First-principles data

According to rev-vdW-DF2, Ag_Al in RhAl(110) (Al/Rh-terminated, site depth 4.3 Å) (remark: this method missed its lab check on pure metals) has a reaction energy ΔE for host + Ag(s) → Ag-substituted host + Al(s) of 2.76 eV.
At the rev-vdW-DF2 level, the Al/Ni-terminated (110) face of NiAl with one hydrogen atom substituted at a top-layer aluminum site (H sits at the side of the vacancy, whose formation is included) (remark: this method missed its lab check on pure metals) shows a substitution energy (H taken from gaseous ½ H2, Al returned to solid Al) of 1.89 eV and an energy change on moving the impurity to this site from an equivalent site 4.2 Å below the surface of -0.68 eV.
According to RPBE on rescaled rev-vdW-DF2 geometries, a substitutional Hf atom in the top layer of Nb(110) (remark: the same calculation in rev-vdW-DF2 missed its lab check on pure metals) has a reaction energy ΔE for host + Hf(s) → Hf-substituted host + Nb(s) of -0.13 eV and an energy change on moving the impurity to this site from an equivalent site 4.6 Å below the surface of -0.39 eV.
According to RPBE on rescaled rev-vdW-DF2 geometries, the θ-CuAl₂(001) slab with one C atom substituted at the Cu site 3.5 Å below its Al-terminated surface (C does not stay on-site when relaxed) (remark: the same calculation in rev-vdW-DF2 missed its lab check on pure metals) has an E_sub (C from CH₄(g) − 2 H₂(g), Cu to Cu(s)) of 3.82 eV.
According to RPBE on rescaled rev-vdW-DF2 geometries, one zinc atom incorporated on the iridium sublattice of IrAl at 2.3 Å below the Al/Ir-terminated (110) face (remark: the same calculation in rev-vdW-DF2 missed its lab check on pure metals) has a reaction energy ΔE for host + Zn(s) → Zn-substituted host + Ir(s) of 1.41 eV and an energy change on moving the impurity to this site from an equivalent site 4.4 Å below the surface of -0.55 eV.
According to BEEF-vdW on rescaled rev-vdW-DF2 geometries, a substitutional Br atom in the top layer of Ta(110) (Br does not stay on-site when relaxed) (remark: the same calculation in rev-vdW-DF2 missed its lab check on pure metals) has a substitution energy ΔE_sub (Br source: HBr gas minus 0.5 H₂, Ta sink: solid Ta) of -1.32 eV and an energy change on moving the impurity to this site from an equivalent site 4.6 Å below the surface of -3.92 eV.
According to rev-vdW-DF2, a substitutional Al impurity at a lattice site 3.9 Å beneath the (100) surface of Pd (remark: this method missed its lab check on pure metals) has a reaction energy ΔE for host + Al(s) → Al-substituted host + Pd(s) of -2.85 eV.
At the BEEF-vdW on rescaled rev-vdW-DF2 geometries level, W in place of one Al atom 2.5 Å below the Al/Sc-terminated Al3Sc(111) surface (remark: the same calculation in rev-vdW-DF2 missed its lab check on pure metals) shows a reaction energy ΔE for host + W(s) → W-substituted host + Al(s) of 1.39 eV and an energy change on moving the impurity to this site from an equivalent site 4.9 Å below the surface of -0.09 eV.
According to RPBE on rescaled rev-vdW-DF2 geometries, Ni in place of one Si atom 5.4 Å below the Sc-terminated ScSi(010) surface (axes c < a < b) (remark: the same calculation in rev-vdW-DF2 missed its lab check on pure metals; run without spin, though it may be magnetic) has an energy change on replacing one Si with Ni (solid Si and ferromagnetic solid Ni reservoirs) of 0.72 eV.
According to PBEsol on r²SCAN geometries, substitutional copper on an hafnium site in a-Hf₄₁Si₁₁N₄₈ (mean across local environments, one per site) (remark: not checked against measurements; a learned potential made the glass) has an E_sub (vs. bulk Cu and bulk Hf) of 3.20 eV.
According to r²SCAN+rVV10 on rescaled rev-vdW-DF2 geometries, Ta_Al in RuAl(100) (Al-terminated, top-plane site) (remark: the same calculation in rev-vdW-DF2 missed its lab check on pure metals) has a reaction energy ΔE for host + Ta(s) → Ta-substituted host + Al(s) of 1.05 eV and an energy change on moving the impurity to this site from an equivalent site 5.8 Å below the surface of 1.62 eV.
At the r²SCAN+rVV10 on rescaled rev-vdW-DF2 geometries level, F_Mo in MoSi₂(112) (tetragonal, Si-terminated, site depth 5.0 Å) (F does not stay on-site when relaxed) (remark: the same calculation in rev-vdW-DF2 missed its lab check on pure metals) shows a substitution energy ΔE_sub (F source: HF gas minus 0.5 H₂, Mo sink: solid Mo) of 4.51 eV.